First-principles data

hydroxylated monoclinic ZrO2(-111), with 4.5 bridging OH per nm², surface Zr atom (bonded to 7 O, and to F of the adsorbate; 1.6 Å below the adsorbate-free surface's top heavy atom) beside intact adsorbed WF6, coverage 0.75 per nm² | HSE06 ΔSCF on r2SCAN+rVV10 geometries (remark: its lab check passed, but had no case like this; its calibration, in a metal, may not carry over; a bond of the surface opens; less sure for a transition metal in a compound) | Zr 3d5/2 binding energy (referenced to the vacuum level of the adsorbate-free surface, calibrated to one measured line): 186.63 eV